Computed values

crystal	space group	method	first-step iron uptake by weight of starting material [%]
U3CS	Cmcm, No. 63	r2SCAN	62.6